First-principles data

We ran r2SCAN+rVV10 on polar orthorhombic (Pca21) Hf0.5Zr0.5O2 with Ba on 3.12% of the cation sites and compensating vacancies on 1.56% of the O sites ((111) layer biaxially strained by +3%, one Zr16Hf15BaO63 quasirandom cell, no configurational averaging) (remark: not checked against measurements) and found that its mean static permittivity (at fixed strain) is 28.1, its static permittivity normal to the film (at fixed strain) is 25.5, its mean optical permittivity is 4.84, its static permittivity along the long axis a (at fixed strain) is 22.3, its static permittivity along b (at fixed strain) is 29.5 and its static permittivity along the polar axis c (at fixed strain) is 32.5. We ran PBEsol ΔSCF on r2SCAN+rVV10 geometries on a Cl atom (in Cl3Hf; bonded to Hf, and to Zr of the surface; accepting an H bond from O) of the adsorbed product of the step O-H* + HfCl4 → O-HfCl3* + HCl on hydroxylated m-ZrO2(-111) at a bridging OH coverage of 4.5 nm⁻² (surface concentration Γ = 0.75 nm⁻²) (remark: its lab check passed, but had no case like this; the product may have lower forms) and found that its core-level Cl 2p3/2 binding energy (from the vacuum level of the adsorbate-free surface, calibrated to one measured line) is 203.49 eV. We ran rev-vdW-DF2 on Ru(10-10) with one top-layer Ru atom replaced by Ti (remark: this method missed its lab check on pure metals) and found that its substitution energy (Ti taken from solid Ti, Ru returned to solid Ru) is -1.71 eV and its segregation energy (from the like site 4.6 Å deep, negative if this site is favored) is -0.61 eV. We ran PBEsol on the band of the Ge-O stretch of OH bonded to Ge (3 modes per cell) at the reacting site before the step O-H* + SiMe3(NMe2) → O-SiMe3* + HNMe2 on Ge(100)-(2×1) with 0.5 ML OH and 0.5 ML H (one of each on every dimer, OH all on one side of the row) (slab model with a cell area of 1.3 nm²) and found that its harmonic wavenumber (intensity-weighted mean) is 633 cm-1. We ran r2SCAN with HSE06 band edges on interstitial Mn in zinc-blende GeSi (No. 216) (remark: a lower state may be missing) and found that its lowest stable charge is 0.00 e. When Ga on Al's site in wurtzite AlN (P63mc) (in the growth that favours it most, with chemical potentials relative to the elements of -0.27 eV for Ga and -2.23 eV for Al) is calculated with r2SCAN with HSE06 band edges (remark: not checked against measurements), the formation energy with Fermi level at valence band top (charge 0) is 0.04 eV, the formation energy with Fermi level at valence band top (charge -2) is 12.04 eV and the formation energy with Fermi level in mid gap is 0.04 eV. We ran binary-encounter-Bethe (BEB) theory on Hartree-Fock orbitals with an ωB97M-V threshold on gaseous B(SiH3)Cl2 (name: dichloro(silyl)borane) (remark: not checked against measurements) and found that its electron-impact ionization rate coefficient (Maxwellian electrons, kT = 2 eV) is 1.9e-16 m³/s, its electron-impact ionization rate coefficient (Maxwellian electrons, kT = 3 eV) is 1.9e-15 m³/s, its electron-impact ionization rate coefficient (Maxwellian electrons, kT = 5 eV) is 1.5e-14 m³/s and its electron-impact ionization rate coefficient (Maxwellian electrons, kT = 10 eV) is 8.2e-14 m³/s. When interstitial molybdenum within the layer of free-standing single-layer 2H-MoSe2 is calculated with r2SCAN+rVV10 (remark: the same atoms are lower as another defect; not checked against measurements), the binding energy of the free neutral atom to the sheet (positive if bound) is 1.40 eV. We ran scalar-relativistic ωB97M-V on an isolated pair of neutral W and Tl atoms (lowest electronic state found, head-on collision, by centre-of-mass energy) (remark: not checked against measurements; lacks spin-orbit coupling, which matters here) and found that its distance of closest approach (at 1 eV) is 2.198 Å, its distance of closest approach (at 3 eV) is 2.076 Å, its distance of closest approach (at 10 eV) is 1.843 Å, its distance of closest approach (at 30 eV) is 1.581 Å and its distance of closest approach (at 100 eV) is 1.283 Å. We ran HSE06 on r2SCAN geometries on an O atom (bonded to 2 In and 1 Zn; 3.06 Å from the defect) at interstitial H (charge -1; as H on metal; nearest metals Zn at 1.8 Å, In at 2.0 Å, In at 2.4 Å, Ga at 2.7 Å and Ga at 2.7 Å) in melt-quenched amorphous InGaZnO4 (quench rate 3 K/ps) (remark: such values missed their lab check; a learned potential made the glass; usually not the lowest form at this charge) and found that its quadrupole coupling C_Q of ¹⁷O is 5.86 MHz. We ran HSE06 on a Ga atom (bonded to 4 O at 1.82 to 1.92 Å; 7.0 Å into the amorphous InGaZn4O7 from the interface) in a stack of amorphous HfO2 on amorphous InGaZn4O7 (remark: one small model of the interface) and found that its intrinsic-atomic-orbital (IAO) charge of Ga (ground state) is 0.99 e. We ran r2SCAN+rVV10 on orthorhombic antipolar ZrO2 (space group No. 61, Pbca) containing tellurium on 3.12% of its cation sites (0 GPa, Zr31TeO64 quasirandom supercell, single configuration) and found that its mean Bader charge of Te is 2.48 e, its mean Bader charge of Zr is 2.69 e and its mean Bader charge of O is -1.34 e. When a pair of neutral Zn and Ta atoms in vacuum (zero of energy at infinitely separated atoms, lowest electronic state obtained) is calculated with scalar-relativistic CCSD(T) (remark: not checked against measurements; lacks spin-orbit coupling, which matters here), the interaction energy (1 Å apart) is 157.4 eV, the interaction energy (1.1 Å apart) is 98.92 eV, the interaction energy (1.2 Å apart) is 63.15 eV, the interaction energy (1.3 Å apart) is 41.04 eV, the interaction energy (1.4 Å apart) is 27.20 eV and the interaction energy (1.5 Å apart) is 18.34 eV. When CH3CHCHCCH* dissociation to CH3CCHCCH* + H* on the IrAl(110) surface exposing both Al and Ir is calculated with r2SCAN+rVV10//rev-vdW-DF2 (remark: the same calculation in rev-vdW-DF2 missed its lab check), the activation barrier from the adsorbed reactant is 0.77 eV and the energy of the transition state relative to the gas-phase reactant is -2.47 eV. We ran transition-state theory on HSE06-D3(BJ)//r2SCAN+rVV10 on the etch step (*Si)3SiH + HF(g) + NH3(g) → (*Si)3SiF + H2(g) + NH3(g) (HF replacing H, with NH3 as the proton's relay) on Si(111), with one H on each top Si atom (1.15 nm² cell) (remark: r2SCAN+rVV10 missed its lab check on barriers) and found that its log10 of the rate constant of crossing the barrier in s⁻¹ (from the adsorbed state, 25 °C) is -2.9, its log10 of the rate constant of crossing the barrier in s⁻¹ (from the adsorbed state, 250 °C) is 3.0 and its log10 of the rate constant of crossing the barrier in s⁻¹ (from the adsorbed state, 600 °C) is 6.1. We ran B2GP-PLYP-D3(BJ)//ωB97X-D3(BJ) on cleavage of the CF3CFCF–F bond in gas-phase C3F6 (parent molecule: hexafluoropropene) (remark: not checked against measurements) and found that its bond dissociation energy at 0 K is 5.36 eV. We ran transition-state theory on rev-vdW-DF2//r2SCAN+rVV10 on the reaction Hf(NMe2)4 → C8H23HfN4* + H* (by C-H scission; Hf(NMe2)4 = tetrakis(dimethylamido)hafnium) at a full inhibitor layer of 1,2,4-triazole (bound by triazole → C2H3N3*; 2.7 per nm²) on W (110), bare (1.48 nm² supercell, gas pressure 10 Pa) (remark: not checked against measurements; with estimated vibrations) and found that its Arrhenius activation energy of the reaction from the adsorbed state (250 °C) is 0.28 eV, its log10 of the rate constant of the reaction from the adsorbed state in s⁻¹ (250 °C) is 10.4, its log10 of the reverse rate constant in s⁻¹ (250 °C) is 7.7 and its log10 of the reaction probability per collision (250 °C) is -1.4. When the H-transfer step from adsorbed NH2NH to the Mo(111) surface, NH2NH* → NH2N* + H* is calculated with optB88-vdW//rev-vdW-DF2 (remark: not checked against measurements), the reaction energy (each species adsorbed separately) is -0.27 eV. We ran ωB97M-V/SMD//B3LYP-D4 on the aqueous reaction Si(NHSiH3)F2-NHSiH3 + HF + H3O⁺ (Si–N cleavage, silicon nitride cluster model) (explicit solvation by 3 extra waters, 1 molar etchant in preassociated form, associative channel) (remark: this method missed its lab check; a structure keeps a stray imaginary mode) and found that its electronic energy of the first transition state relative to the separated reactants (Si-F forms and H transfer) is -18.4 kJ/mol. We ran HSE06 on a defect pair of N replacing C and B replacing Si in 3C-SiC (most favourable atomic arrangement for each defect charge) (remark: not checked against measurements) and found that its change in formation energy at a hydrostatic volume change of -1.5% (charge 0) is -161 meV, its change in formation energy at a hydrostatic volume change of +1.5% (charge 0) is 150 meV, its change in formation energy at -2% biaxial strain in the (001) plane in the most favourable orientation (charge 0) is -298 meV, its change in formation energy at +2% biaxial strain in the (001) plane in the most favourable orientation (charge 0) is 252 meV, its change in formation energy at -1% strain under uniaxial stress along [110] in the most favourable orientation (charge 0) is -120 meV and its change in formation energy at +1% strain under uniaxial stress along [110] in the most favourable orientation (charge 0) is 21 meV. We ran ωB97M-V//ωB97X-D3(BJ) on the gas-phase dissociative electron attachment e⁻ + AlMe2(CH2tBu) → AlMe(CH2tBu) + CH3⁻ (remark: not checked against measurements) and found that its thermochemical threshold energy at 0 K is 3.58 eV. We ran r2SCAN + spin-orbit coupling + Boltzmann transport on LuPd2Si2 (No. 139) (remark: the same calculation in r2SCAN missed its lab check) and found that its phonon-limited resistivity at 373 K (along a) is 29.4 μΩ cm, its phonon-limited resistivity at 373 K (along c) is 12.5 μΩ cm and its phonon-limited resistivity at 373 K (averaged over directions) is 20.2 μΩ cm. We ran ωB97M(2) with measured sublimation enthalpies on the reaction Rh(EtCp)(chd)(g) + 26 H2O(g) → Rh(s) + 13 CO2(g) + 69/2 H2(g) (chd: 1,3-cyclohexadiene) (remark: the same calculation in ωB97M-V missed its lab check) and found that its reaction enthalpy at 298 K is 10.37 eV. We ran scalar-relativistic MP2 on a pair of neutral H and Co atoms in vacuum (zero of energy at infinitely separated atoms, lowest electronic state obtained) (remark: not checked against measurements) and found that its interaction energy (0.6 Å apart) is 31.18 eV, its interaction energy (0.7 Å apart) is 16.84 eV, its interaction energy (0.8 Å apart) is 9.056 eV, its interaction energy (0.9 Å apart) is 4.524 eV, its interaction energy (1 Å apart) is 1.597 eV and its interaction energy (1.2 Å apart) is -1.383 eV. When gaseous AsOCl (name: chlorooxoarsenic) is calculated with ωB97M-V without VV10//ωB97X-D3(BJ), the dipole moment is 2.86 D. When wurtzite GaN with Gd on 25% of the cation sites (stress-free, one quasi-random Ga36Gd12N48 cell) is calculated with r2SCAN (remark: the same calculation in r2SCAN+rVV10 missed its lab check), the optical permittivity perpendicular to c is 6.07 and the optical permittivity along c is 6.11. We ran TASK on V_O with added N near the a-HfO2/a-In3GaZn2O8 interface (d_int = 0.5 Å (in a-In3GaZn2O8, from interface #2)) (remark: one site in one model; the glass itself may hold the carrier; includes a wider rearrangement of the stack; the same calculation in HSE06 missed its lab check) and found that its transition level above valence band of amorphous In3GaZn2O8 (+3/+2) is 0.53 eV, its transition level above valence band of amorphous In3GaZn2O8 (+2/+1) is 0.32 eV and its transition level above valence band of amorphous In3GaZn2O8 (+1/-1) is 1.18 eV. When Si on Al's site in GaAl7N8 (Cm) (an ordered alloy, on the 4b site with 4 N neighbours at a mean 1.89 Å) is calculated with r2SCAN, the Bader charge of the Si atom (defect charge +1) is 3.15 e. We ran optB88-vdW on rev-vdW-DF2 geometries on an ordered monolayer of the phosphonic acid C11H25O3P (R-PO(OH)2 → RPO3H* + H*, R = undecyl, H* on a surface anion) on α-Al2O3 (surface orientation (0001), no adsorbates) (packing density 2.56 molecules/nm², 1 per supercell) (remark: not checked against measurements; protons moved, so the layer isn't quite the equation's product; includes a rearrangement of the surface) and found that its reaction energy per molecule (from the uncoated surface and the gas, negative if favourable) is -5.51 eV. When Zn in place of one Al atom 5.5 Å below the Al-terminated γ-TiAl(110) surface (indices of the four-atom cell) is calculated with r2SCAN+rVV10 on rescaled rev-vdW-DF2 geometries (remark: the same calculation in rev-vdW-DF2 missed its lab check on pure metals; the slab may have a lower magnetic state), the substitution energy (Zn taken from solid Zn, Al returned to solid Al) is 0.45 eV. We ran PBEsol + dilute-defect thermodynamics on a Hf self-interstitial in HfSi2 (No. 63) (remark: not checked against measurements) and found that its effective formation energy at low temperature (stoichiometric crystal) is 6.40 eV. We ran PBEsol on BaRu2Ge2 (No. 70) (r2SCAN-relaxed structure, a < b < c) and found that its ballistic conductance per area (across the (001) plane) is 0.106 ×10¹⁵ S/m², its ballistic conductance per area (across the (100) plane) is 0.160 ×10¹⁵ S/m², its ballistic conductance per area (across the (010) plane) is 0.187 ×10¹⁵ S/m², its ballistic conductance per area (across the (110) plane) is 0.162 ×10¹⁵ S/m², its ballistic conductance per area (across the (101) plane) is 0.148 ×10¹⁵ S/m² and its ballistic conductance per area (across the (011) plane) is 0.157 ×10¹⁵ S/m².